Calculated properties

Q: What does DD-RSH-CAM give for a N(B) center in low-pressure Mg3BN3?
A: The transition level above valence band (+2/+1) is 1.31 eV, the transition level below conduction band (+2/+1) is 2.23 eV, the transition level above valence band (+1/0) is 1.39 eV, the transition level below conduction band (+1/0) is 2.15 eV, the transition level above valence band (0/-1) is 3.21 eV and the transition level below conduction band (0/-1) is 0.33 eV.

Task: estimate the r2SCAN+rVV10 with HSE06 band edges result for a v(Te) center in rock salt PbTe (Fm-3m, #225) (remark: further charges may be stable).
Answer: transition level above valence band (+2/0) 0.78 eV and transition level below conduction band (+2/0) 0.37 eV

Q: What does r2SCAN with HSE06 band edges give for a S(P) center in YP5 (P2_1/m, #11) (Wyckoff position 4f (0.29, 0.53, 0.4)) (remark: further charges may be stable)?
A: The transition level above valence band (+1/0) is 0.67 eV and the transition level below conduction band (+1/0) is 0.04 eV.

Task: estimate the r2SCAN+rVV10 with HSE06 band edges result for an As(S) center in BPS4 (I222, #23).
Answer: transition level above valence band (+1/0) 0.78 eV, transition level below conduction band (+1/0) 2.31 eV, transition level above valence band (0/-1) 2.14 eV and transition level below conduction band (0/-1) 0.95 eV

Q: What does r2SCAN with HSE06 band edges give for a Mo(Sm) center in β-RbSmMo2O8 (remark: 4f levels left out)?
A: The transition level above valence band (0/-1) is 5.01 eV and the transition level below conduction band (0/-1) is 0.10 eV.

Q: What does r2SCAN with HSE06 band edges give for a Pb(Si) center in β-Si3N4?
A: The transition level above valence band (0/-2) is 3.15 eV and the transition level below conduction band (0/-2) is 2.61 eV.

Task: estimate the r2SCAN meta-GGA result for Be on Ga's site next to S on O's site in β-Ga2O3 (C2/m).
Answer: transition level above valence band (+3/+1) 0.83 eV and transition level above valence band (+1/-1) 1.17 eV

Q: What does r2SCAN with HSE06 band edges give for N vacancy in GaAl7N8 (Cm) (site 4b at 0.15 0.25 0.17)?
A: The transition level above valence band (+3/+2) is 0.76 eV, the transition level below conduction band (+3/+2) is 4.47 eV, the transition level above valence band (+2/+1) is 0.85 eV, the transition level below conduction band (+2/+1) is 4.38 eV, the transition level above valence band (+1/0) is 4.00 eV and the transition level below conduction band (+1/0) is 1.22 eV.

Q: What does HSE06 hybrid DFT give for an O(N) center in CdGeN2 (I-42d, #122)?
A: The transition level above valence band (+1/0) is 2.01 eV and the transition level below conduction band (+1/0) is 0.02 eV.

Q: What does DD-RSH-CAM give for Ga on Se's site in CaGa2Se4 (I422) (remark: further charges may be stable)?
A: The transition level above valence band (0/-1) is 2.13 eV and the transition level below conduction band (0/-1) is 0.99 eV.

Task: estimate the HSE06 hybrid DFT result for the Be(B)-N(B) associate in h-BN.
Answer: transition level above valence band (+1/0) 1.52 eV, transition level below conduction band (+1/0) 4.03 eV, transition level above valence band (0/-1) 3.28 eV and transition level below conduction band (0/-1) 2.27 eV

Q: What does r2SCAN+rVV10 with HSE06 band edges give for a Br(Se) center in Ba3P2Se8 (P2_1/c, #14) (Wyckoff 4e, x = 0.12, y = 0.55, z = 0.15)?
A: The transition level above valence band (+1/0) is 1.08 eV, the transition level below conduction band (+1/0) is 0.95 eV, the transition level above valence band (0/-1) is 1.19 eV and the transition level below conduction band (0/-1) is 0.84 eV.

Task: estimate the r2SCAN with HSE06 band edges result for a Ta(In) center in ZnInGaO4 (R3m, #160) (remark: further charges may be stable).
Answer: transition level above valence band (+2/+1) 2.90 eV, transition level below conduction band (+2/+1) 0.11 eV and transition level below conduction band (+1/0) 0.03 eV

Task: estimate the HSE06 hybrid DFT result for interstitial As in Ba2MgAs2 (Cmc21).
Answer: transition level above valence band (+1/0) 0.74 eV, transition level below conduction band (+1/0) 0.72 eV, transition level above valence band (0/-1) 0.77 eV and transition level below conduction band (0/-1) 0.69 eV

Q: What does r2SCAN with HSE06 band edges give for N on O's site in YAlTeO6 (P-31c) (remark: further charges may be stable)?
A: The transition level above valence band (+3/+2) is 0.74 eV, the transition level below conduction band (+3/+2) is 4.89 eV, the transition level above valence band (+2/0) is 1.16 eV, the transition level below conduction band (+2/0) is 4.47 eV, the transition level above valence band (0/-1) is 3.05 eV and the transition level below conduction band (0/-1) is 2.59 eV.

Task: estimate the r2SCAN with HSE06 band edges result for an O(i) center in columbite-type SnO2.
Answer: transition level above valence band (+2/+1) 0.97 eV, transition level below conduction band (+2/+1) 2.16 eV, transition level above valence band (+1/0) 1.42 eV and transition level below conduction band (+1/0) 1.71 eV